compound  symmetry  system  method  remark  result
wurtzite AlN  P63mc  B on Al's site next to a vacancy of Al, charge 0, spin 3/2, about C1 symmetry, nucleus: Al with 4 N at 1.87 to 1.93 Å, 1.93 Å from the atom with the most spin  HSE06  -  ²⁷Al quadrupolar coupling constant 4.57 MHz; asymmetry parameter of the electric-field-gradient (EFG) tensor 0.46; Voronoi atomic spin population ρ -0.002 electrons; Ns↑ − Ns↓ in the atom's PAW sphere -0.003 electrons; p-orbital spin population in the atom's PAW sphere -0.005 electrons; d contribution to the site's PAW-sphere spin magnetisation 0.003 electrons
3C-SiC (F-43m) with Sb on 3.12% of the Si sites (1.5×10²¹ cm⁻³)  -  periodic array of neutral dopants, at the undoped r2SCAN lattice, no spin-orbit coupling  LAK on r2SCAN geometries  not checked against measurements  electron Fermi energy (EF − Ec) from the unperturbed host band structure at the same carrier concentration 0.627 eV; DOS at the Fermi level in the rigid-band approximation (undoped host, same electron density) 4e+21 per eV per cm³
slab model of the monoclinic HfO2 (110) surface (P21/c, free-standing, 10 cation layers)  -  bare  r2SCAN+rVV10  not checked against measurements  surface energy σ (mean of both faces) 1.9 J m-2; relative energy ΔE referenced to monoclinic P21/c bulk 450.1 meV per cation; absolute value of the vacuum-level discontinuity across the film 0.00 eV
the aqueous cleavage of the Sn-O bond of Sn(CH3)(OH)2-OSn(OH)2CH3 (a cluster model of a tin-oxo resist) by HF2⁻  -  3 further explicit waters, etchant at 1 mol/L, a path on which the metal first binds the new group  ωB97M-V/SMD//B3LYP-D4  this method missed its lab check; the change with temperature is unreliable; the metal has fewer neighbors than in many solids, so may react far more easily than its film; the metal may hold too few waters; ωB97M-V's barriers on metals are below measured ones; forms with a further bridge, which can be much lower, were left out  Gibbs free energy of activation ΔG‡ at 80 °C for the greatest climb from the reactants or any previously reached minimum 31.3 kJ mol⁻¹; per-bond log10 TST rate (rate in s⁻¹) for 1 M etchant at T = 80 °C 8.2